DFT results

When elpasolite Cl6Cs2LiLu is calculated with r2SCAN, the formation energy from the elements is -2.44 eV atom⁻¹. When 9R perovskite BaO3Si is calculated with r2SCAN, the formation energy from the elements is -2.99 eV atom⁻¹. As measured, BaO3Si (P212121) has a formation enthalpy of -1623.6 kJ/mol (298 K). When BeSe2Zn (space group Pna21) is calculated with r2SCAN+rVV10, the formation energy from the elements is -0.87 eV atom⁻¹. When Be2CuFO2 (space group R-3m) is calculated with r2SCAN, the formation energy from the elements is -2.47 eV atom⁻¹. We ran HSE06+D3 on Sb2Te5O16F8 (space group P21/c) and found that its formation energy from the elements is -1.31 eV atom⁻¹. We ran vdW-DF-cx on 1T-S2Ti and found that its formation energy from the elements is -1.40 eV atom⁻¹. As measured, it has a formation enthalpy of -407.1 kJ/mol (298 K). We ran r2SCAN+rVV10 on Pb2Rh4Ti5 (space group I4/mmm) and found that its formation energy from the elements is -0.52 eV atom⁻¹. We ran PBE on CsPt2Sn2 (space group I4/mmm) and found that its formation energy from the elements is -0.39 eV atom⁻¹. When Ba2SiSe4 (space group Pnma) is calculated with r2SCAN+rVV10, the formation energy from the elements is -1.70 eV atom⁻¹. When CsRu3RhAs4 (space group Pma2) is calculated with r2SCAN+rVV10, the formation energy from the elements is -0.35 eV atom⁻¹. When Cl4HoNa (space group P-1) is calculated with r2SCAN+rVV10, the formation energy from the elements is -2.52 eV atom⁻¹. We ran r2SCAN on Ge3In4O14Ti (space group R-3m) and found that its formation energy from the elements is -2.02 eV atom⁻¹.